RPBE against the same structure run on Lu2Pd (I4/mmm), compare: structure finished: energy in RPBE above the lower structure in its try's report = 66 meV per atom